DFT results

According to RPBE, a Si dangling bond (backed by three Si, a centre of the Pb family) near the interface of SiO2/Si0.75Ge0.25(110) strained to Si (0.9 Å into the Si0.75Ge0.25 from interface 1, total charge 0, reaction: Si• + NH3 → Si-NH2 + H) (remark: one path at one site in one model; the bonds that change differ from those named; the released atom ends up bonded, not free; the products have a lower arrangement; not checked against measurements) has an energy of the final state relative to the neutral dangling bond alone and NH3 in the gas of 1.17 eV. According to hybrid DFT (HSE06), a near-interface Si dangling bond backed by three Si, SiO2 on Si(001), model 3 (0.8 Å into the Si from interface 2, total charge 0, reaction: Si• + NH3 → Si-NH2 + H) (remark: one path at one site in one model; the bonds that change differ from those named; the released atom ends up bonded, not free; the products have a lower arrangement; not checked against measurements) has an energy of the final state relative to the neutral dangling bond alone and NH3 in the gas of 0.70 eV.